crystal	case	method	remark	result
reaction [Co(H$_{2}$O)$_{6}$]²⁺ + H$_{3}$SiO$_{4}$⁻ ⇌ [Co(H$_{3}$SiO$_{4}$)(H$_{2}$O)$_{5}$]⁺ + H$_{2}$O in aqueous solution	ligand, in any protonation state: silicate	LC-ωPBE-D3(BJ)/SMD//B3LYP-D4 with no outer waters	the same calculation in ωB97M-V/SMD missed its lab check; the method's mean absolute error on like measurements is 8.8 log units	log₁₀ K$_{bind}$ (25 °C) 9.6
complexation equilibrium [Cu(H$_{2}$O)$_{6}$]²⁺ + C$_{2}$H$_{4}$NO$_{2}$⁻ ⇌ [Cu(C$_{2}$H$_{4}$NO$_{2}$)(H$_{2}$O)$_{4}$]⁺ + 2 H$_{2}$O in water	ligand, in any protonation state: glycinate	ωB97M-V/SMD//B3LYP-D4 with 12 explicit outer waters	this method missed its lab check; the method's mean absolute error on like measurements is 1.8 log units	log₁₀ K$_{bind}$ (25 °C) 11.1; Δ$_{r}$G⦵(25 °C) -63.5 kJ mol⁻¹
the aqueous equilibrium [Zn(H2O)6]²⁺ + C10H12N2O8⁴⁻ ⇌ [Zn(C10H12N2O8)]²⁻ + 6 H2O	ligand, in any protonation state: ethylenediaminetetraacetate	r2SCAN-D4/SMD//B3LYP-D4 with no outer waters	the same calculation in ωB97M-V/SMD missed its lab check; the method's mean absolute error on like measurements is 8.8 log units	log₁₀ K$_{bind}$ (25 °C) 44.2
reaction [Co(H$_{2}$O)$_{6}$]³⁺ + H$_{2}$PO$_{4}$⁻ ⇌ [Co(H$_{2}$PO$_{4}$)(H$_{2}$O)$_{5}$]²⁺ + H$_{2}$O in aqueous solution	ligand, in any protonation state: phosphate	PBE0-D3(BJ)/SMD//B3LYP-D4 with no outer waters	the same calculation in ωB97M-V/SMD missed its lab check; the method's mean absolute error on like measurements is 8.8 log units	log₁₀ K$_{bind}$ (25 °C) 13.2
the aqueous equilibrium [Ce(H2O)8]³⁺ + C2H3O2⁻ ⇌ [Ce(C2H3O2)(H2O)7]²⁺ + H2O	ligand, in any protonation state: acetate	LC-ωPBE-D3(BJ)/SMD//B3LYP-D4 with no outer waters	the same calculation in ωB97M-V/SMD missed its lab check; the method's mean absolute error on like measurements is 8.8 log units	log₁₀ K$_{bind}$ (25 °C) 6.9
aqueous equilibrium [ZnF3(H2O)2]⁻ + F⁻ ⇌ [ZnF4]²⁻ + 2 H2O	-	ωB97M-V/SMD//B3LYP-D4 with 12 explicit outer waters plus a DLPNO-CCSD(T) correction found without them	the same calculation in ωB97M-V/SMD missed its lab check; the method's mean absolute error on like measurements is 2.3 log units	log₁₀ K$_{bind}$ (25 °C) -2.1
the aqueous equilibrium [Ni(H2O)6]²⁺ + C2H2N3⁻ ⇌ [Ni(C2H2N3)(H2O)5]⁺ + H2O	ligand, in any protonation state: 1,2,3-triazole	ωB97M-V/C-PCM//B3LYP-D4 with no outer waters	the same calculation in ωB97M-V/SMD missed its lab check	log₁₀ K$_{bind}$ (25 °C) 13.5
reaction [Ni(H$_{2}$O)$_{6}$]²⁺ + CN⁻ ⇌ [Ni(CN)(H$_{2}$O)$_{5}$]⁺ + H$_{2}$O in aqueous solution	ligand, in any protonation state: cyanide	r2SCAN-D4/SMD//B3LYP-D4 with no outer waters	the same calculation in ωB97M-V/SMD missed its lab check; the method's mean absolute error on like measurements is 8.8 log units	log₁₀ K$_{bind}$ (25 °C) 13.6
ligand substitution in water (C$_{3}$H$_{5}$NO$_{2}$S²⁻ + [Fe(H$_{2}$O)$_{6}$]³⁺ ⇌ [Fe(C$_{3}$H$_{5}$NO$_{2}$S)(H$_{2}$O)$_{3}$]⁺ + 3 H$_{2}$O)	ligand, in any protonation state: L-cysteinate	ωB97M-V/SMD//B3LYP-D4 with no outer waters	this method missed its lab check; the method's mean absolute error on like measurements is 8.1 log units; a ligand is largely a radical, so the oxidation state is only formal	log₁₀ K$_{bind}$ (25 °C) 44.6; Δ$_{r}$G⦵(25 °C) -254.4 kJ mol⁻¹
reaction of [Sn(H$_{2}$O)$_{5}$]²⁺ with C$_{2}$H$_{3}$N$_{3}$ in water to give [Sn(C$_{2}$H$_{3}$N$_{3}$)(H$_{2}$O)$_{3}$]²⁺ and 2 H$_{2}$O	ligand, in any protonation state: 1,2,4-triazole	DLPNO-CCSD(T)/CBS//B3LYP-D4 plus ωB97M-V/SMD solvation with no outer waters	the same calculation in ωB97M-V/SMD missed its lab check; the method's mean absolute error on like measurements is 9.5 log units	log₁₀ K$_{bind}$ (25 °C) 2.5
formation of the neutral aqueous complex [FeCl$_{3}$(H$_{2}$O)$_{3}$] from [FeCl$_{2}$(H$_{2}$O)$_{4}$]⁺ and Cl⁻ with release of H$_{2}$O	-	r2SCAN-D4/SMD//B3LYP-D4 with no outer waters	the same calculation in ωB97M-V/SMD missed its lab check; the method's mean absolute error on like measurements is 8.8 log units	log₁₀ K$_{bind}$ (25 °C) 10.9
displacement of H$_{2}$O from [Ga(H$_{2}$O)$_{6}$]³⁺ by C$_{3}$H$_{3}$NS to form [Ga(C$_{3}$H$_{3}$NS)(H$_{2}$O)$_{5}$]³⁺ in aqueous solution	ligand, in any protonation state: thiazole	r2SCAN-D4/SMD//B3LYP-D4 with 12 explicit outer waters	the same calculation in ωB97M-V/SMD missed its lab check; the method's mean absolute error on like measurements is 1.9 log units	log₁₀ K$_{bind}$ (25 °C) 5.6
[Zn(H$_{2}$O)$_{6}$]²⁺ + CH$_{5}$N ⇌ [Zn(CH$_{5}$N)(H$_{2}$O)$_{5}$]²⁺ + H$_{2}$O in water	ligand, in any protonation state: methylamine	ωB97M-V/C-PCM//B3LYP-D4 with no outer waters	the same calculation in ωB97M-V/SMD missed its lab check	log₁₀ K$_{bind}$ (25 °C) 4.3
the aqueous equilibrium [Al(H2O)6]³⁺ + CO3²⁻ ⇌ [Al(HCO3)(OH)(H2O)4]⁺ + H2O	ligand, in any protonation state: carbonate	ωB97M-V/SMD//B3LYP-D4 with no outer waters	this method missed its lab check; the method's mean absolute error on like measurements is 8.1 log units	log₁₀ K$_{bind}$ (25 °C) 29.5; Δ$_{r}$G⦵(25 °C) -168.1 kJ mol⁻¹
formation of the neutral aqueous complex [ZrF$_{4}$(H$_{2}$O)$_{4}$] from [ZrF$_{3}$(H$_{2}$O)$_{5}$]⁺ and F⁻ with release of H$_{2}$O	-	LC-ωPBE-D3(BJ)/SMD//B3LYP-D4 with no outer waters	the same calculation in ωB97M-V/SMD missed its lab check; the method's mean absolute error on like measurements is 8.8 log units	log₁₀ K$_{bind}$ (25 °C) 20.9
formation of the neutral aqueous complex [VOF$_{2}$(H$_{2}$O)$_{3}$] from [VOF(H$_{2}$O)$_{4}$]⁺ and F⁻ with release of H$_{2}$O	-	r2SCAN-D4/SMD//B3LYP-D4 with 12 explicit outer waters	the same calculation in ωB97M-V/SMD missed its lab check; the method's mean absolute error on like measurements is 1.9 log units	log₁₀ K$_{bind}$ (25 °C) 2.3
[Hg(H$_{2}$O)$_{6}$]²⁺ + C$_{3}$H$_{4}$N$_{2}$ ⇌ [Hg(C$_{3}$H$_{4}$N$_{2}$)(H$_{2}$O)$_{5}$]²⁺ + H$_{2}$O in water	ligand, in any protonation state: pyrazole	r2SCAN-D4/SMD//B3LYP-D4 with no outer waters	the same calculation in ωB97M-V/SMD missed its lab check; the method's mean absolute error on like measurements is 8.8 log units	log₁₀ K$_{bind}$ (25 °C) 4.8
the aqueous equilibrium [VOF3(H2O)]⁻ + F⁻ ⇌ [VOF4]²⁻ + H2O	-	ωB97M-V/SMD//B3LYP-D4 with no outer waters	this method missed its lab check; the method's mean absolute error on like measurements is 8.1 log units	log₁₀ K$_{bind}$ (25 °C) 11.5; Δ$_{r}$G⦵(25 °C) -65.5 kJ mol⁻¹
complexation equilibrium [Co(H$_{2}$O)$_{6}$]²⁺ + C$_{6}$H$_{4}$NO$_{2}$⁻ ⇌ [Co(C$_{6}$H$_{4}$NO$_{2}$)(H$_{2}$O)$_{4}$]⁺ + 2 H$_{2}$O in water	ligand, in any protonation state: picolinate	r2SCAN-D4/SMD//B3LYP-D4 with no outer waters	the same calculation in ωB97M-V/SMD missed its lab check; the method's mean absolute error on like measurements is 8.8 log units	log₁₀ K$_{bind}$ (25 °C) 14.0
aqueous equilibrium [In(C2O4)2(H2O)2]⁻ + C2O4²⁻ ⇌ [In(C2O4)3]³⁻ + 2 H2O	ligand, in any protonation state: oxalate	r2SCAN-D4/SMD//B3LYP-D4 with 12 explicit outer waters	the same calculation in ωB97M-V/SMD missed its lab check; the method's mean absolute error on like measurements is 1.9 log units	log₁₀ K$_{bind}$ (25 °C) 0.9
reaction of [Zn(H$_{2}$O)$_{6}$]²⁺ with S$_{2}$O$_{3}$²⁻ in water to give [Zn(S$_{2}$O$_{3}$)(H$_{2}$O)$_{5}$] and H$_{2}$O	ligand, in any protonation state: thiosulfate	ωB97M-V/SMD//B3LYP-D4 with no outer waters	this method missed its lab check; the method's mean absolute error on like measurements is 8.1 log units	log₁₀ K$_{bind}$ (25 °C) 10.4; Δ$_{r}$G⦵(25 °C) -59.2 kJ mol⁻¹
[Ru(H$_{2}$O)$_{6}$]³⁺(aq) + C$_{2}$H$_{4}$NO$_{2}$⁻(aq) ⇌ [Ru(C$_{2}$H$_{4}$NO$_{2}$)(H$_{2}$O)$_{4}$]²⁺(aq) + 2 H$_{2}$O	ligand, in any protonation state: glycinate	ωB97M-V/SMD//B3LYP-D4 with no outer waters	this method missed its lab check; the method's mean absolute error on like measurements is 8.1 log units	log₁₀ K$_{bind}$ (25 °C) 28.3; Δ$_{r}$G⦵(25 °C) -161.7 kJ mol⁻¹
the aqueous equilibrium [PdCl3(H2O)]⁻ + Cl⁻ ⇌ [PdCl4]²⁻ + H2O	-	DLPNO-CCSD(T)/CBS//B3LYP-D4 plus ωB97M-V/SMD solvation with no outer waters	the same calculation in ωB97M-V/SMD missed its lab check; the method's mean absolute error on like measurements is 9.5 log units	log₁₀ K$_{bind}$ (25 °C) 5.4
displacement of H$_{2}$O from [Sc(H$_{2}$O)$_{7}$]³⁺ by NH$_{2}$OH to form [Sc(NH$_{2}$OH)(H$_{2}$O)$_{6}$]³⁺ in aqueous solution	ligand, in any protonation state: hydroxylamine	PBE0-D3(BJ)/SMD//B3LYP-D4 with 12 explicit outer waters	the same calculation in ωB97M-V/SMD missed its lab check; the method's mean absolute error on like measurements is 2.2 log units; a structure keeps a stray imaginary mode	log₁₀ K$_{bind}$ (25 °C) 6.7
[In(H$_{2}$O)$_{6}$]³⁺(aq) + C$_{3}$H$_{6}$NO$_{2}$⁻(aq) ⇌ [In(C$_{3}$H$_{6}$NO$_{2}$)(H$_{2}$O)$_{4}$]²⁺(aq) + 2 H$_{2}$O	ligand, in any protonation state: L-alaninate	ωB97M-V/C-PCM//B3LYP-D4 with no outer waters	the same calculation in ωB97M-V/SMD missed its lab check	log₁₀ K$_{bind}$ (25 °C) 27.3
reaction [Ni(H$_{2}$O)$_{6}$]²⁺ + NCS⁻ ⇌ [Ni(NCS)(H$_{2}$O)$_{5}$]⁺ + H$_{2}$O in aqueous solution	ligand, in any protonation state: thiocyanate	LC-ωPBE-D3(BJ)/SMD//B3LYP-D4 with no outer waters	the same calculation in ωB97M-V/SMD missed its lab check; the method's mean absolute error on like measurements is 8.8 log units	log₁₀ K$_{bind}$ (25 °C) 8.0
aqueous equilibrium [Al(SO4)(H2O)5]⁺ + SO4²⁻ ⇌ [Al(SO4)2(H2O)4]⁻ + H2O	ligand, in any protonation state: sulfate	ωB97M-V/SMD//B3LYP-D4 with no outer waters	this method missed its lab check; the method's mean absolute error on like measurements is 8.1 log units	log₁₀ K$_{bind}$ (25 °C) 13.3; Δ$_{r}$G⦵(25 °C) -75.7 kJ mol⁻¹
complexation equilibrium [Sn(H$_{2}$O)$_{5}$]²⁺ + C$_{5}$H$_{7}$O$_{2}$⁻ ⇌ [Sn(C$_{5}$H$_{7}$O$_{2}$)(H$_{2}$O)$_{2}$]⁺ + 3 H$_{2}$O in water	ligand, in any protonation state: acetylacetonate	DLPNO-CCSD(T)/CBS//B3LYP-D4 plus ωB97M-V/SMD solvation with no outer waters	the same calculation in ωB97M-V/SMD missed its lab check; the method's mean absolute error on like measurements is 9.5 log units	log₁₀ K$_{bind}$ (25 °C) 23.1
the aqueous equilibrium [Co(H2O)6]²⁺ + C3H4N2 ⇌ [Co(C3H4N2)(H2O)5]²⁺ + H2O	ligand, in any protonation state: pyrazole	LC-ωPBE-D3(BJ)/SMD//B3LYP-D4 with no outer waters	the same calculation in ωB97M-V/SMD missed its lab check; the method's mean absolute error on like measurements is 8.8 log units	log₁₀ K$_{bind}$ (25 °C) 3.6
the aqueous equilibrium [Ru(H2O)6]³⁺ + CH2N5⁻ ⇌ [Ru(CH3N5)(OH)(H2O)4]²⁺ + H2O	ligand, in any protonation state: 5-aminotetrazolate	ωB97M-V/SMD//B3LYP-D4 with no outer waters	this method missed its lab check; the method's mean absolute error on like measurements is 8.1 log units	log₁₀ K$_{bind}$ (25 °C) 22.1; Δ$_{r}$G⦵(25 °C) -125.9 kJ mol⁻¹
aqueous-phase ligand exchange [Cu(CH$_{2}$N$_{5}$)(H$_{2}$O)] + CH$_{2}$N$_{5}$⁻ ⇌ [Cu(CH$_{2}$N$_{5}$)$_{2}$]⁻ + H$_{2}$O	ligand, in any protonation state: 5-aminotetrazolate	PBE0-D3(BJ)/SMD//B3LYP-D4 with no outer waters	the same calculation in ωB97M-V/SMD missed its lab check; the method's mean absolute error on like measurements is 8.8 log units	log₁₀ K$_{bind}$ (25 °C) 8.8
ligand-exchange reaction [Cu(H$_{2}$O)$_{4}$]⁺ + C$_{2}$H$_{7}$NO → [Cu(C$_{2}$H$_{7}$NO)(H$_{2}$O)$_{2}$]⁺ + 2 H$_{2}$O in aqueous solution	ligand, in any protonation state: ethanolamine	PBE0-D3(BJ)/SMD//B3LYP-D4 with no outer waters	the same calculation in ωB97M-V/SMD missed its lab check; the method's mean absolute error on like measurements is 8.8 log units	log₁₀ K$_{bind}$ (25 °C) 7.7